Simulation summary

Task: estimate the DFT (r2SCAN) result for Cr2SeS [C222].
Answer: total magnetic moment per atom 2.00 μ_B/atom

Q: What does r²SCAN+rVV10 give for K$_2$BaNi$_2$P$_2$ [C2/m]?
A: The total magnetic moment per atom is 0.00 μ_B/atom.